Calculated properties

* niobium tin carbide MAX phase: DFT-r2SCAN formation enthalpy -0.49 eV per atom
* BiGa2S4 (P4/nnc): DFT-r2SCAN formation enthalpy -0.72 eV per atom
* L12 Fe3Ge: r²SCAN+rVV10 formation enthalpy -0.09 eV per atom
* rock salt zirconium monocarbide: DFT-r2SCAN formation enthalpy -1.00 eV per atom; vs experiment: formation enthalpy -207.1 kJ/mol (298 K)
* CaAgIn4 (Cmcm): DFT-r2SCAN formation enthalpy -0.31 eV per atom
* CaSnSe2 (P4/mmm): r²SCAN+rVV10 formation enthalpy -1.38 eV per atom
* SnBeCu2Te4 (#82): DFT-HSE06 formation enthalpy -0.32 eV per atom
* GeSb2O5 (Pnma): r²SCAN+rVV10 formation enthalpy -1.49 eV per atom
* ZnHf2C (#63): DFT-r2SCAN formation enthalpy -0.70 eV per atom
* Nb2Te2Se (P21/m): DFT-r2SCAN formation enthalpy -0.67 eV per atom
* ZnHf2N (#63): DFT-r2SCAN formation enthalpy -1.09 eV per atom
* ZrCaN2 (#166): DFT-r2SCAN formation enthalpy -1.77 eV per atom